Q: What does DD-PBE0 on HSE06 geometries give for a C_i center in β-gallium oxide (charge +1, spin 1/2, about C1 symmetry, nucleus: Ga with 6 O at 1.91 to 2.10 Å, 2.76 Å from the atom with the most spin) (remark: this charge is never the stable one; the isotropic part lacks core polarization)?
A: The ⁶⁹Ga isotropic hyperfine coupling is 80.9 MHz and the Ga-69 dipolar hyperfine constant A_dip (A∥ = A_iso + 2A_dip) is 2.18 MHz.

Q: What does hybrid DFT (HSE06) give for a Re_Ga center in wurtzite gallium nitride (charge +3, spin 1/2, about Cs symmetry, nucleus: Ga with 4 N at 1.91 to 2.08 Å, 3.25 Å from the atom with the most spin, mean of 2 alike) (remark: the isotropic part lacks core polarization)?
A: The ⁶⁹Ga isotropic hyperfine coupling is 60.0 MHz and the Ga-69 dipolar hyperfine constant A_dip (A∥ = A_iso + 2A_dip) is 5.87 MHz.

Q: What does DD-PBE0 on HSE06 geometries give for a Ga_As-N_As pair in zinc-blende gallium arsenide [F-43m, No. 216] (charge +1, spin 1/2, about C1 symmetry, nucleus: Ga with 3 As at 2.43 to 2.45 Å and 1 Ga at 2.56 Å, 2.56 Å from the atom with the most spin) (remark: the isotropic part lacks core polarization)?
A: The ⁶⁹Ga isotropic hyperfine coupling is 209 MHz and the Ga-69 dipolar hyperfine constant A_dip (A∥ = A_iso + 2A_dip) is 56.1 MHz.